Computed values

a (001) superlattice of anatase TiO2 and GeO2, 1 and 1 cation planes in turn, stress-free | HSE06 on r2SCAN+rVV10 geometries (remark: not checked against measurements) | energy relative to 0.5 anatase TiO2 + 0.5 rutile GeO2 154.4 meV per formula unit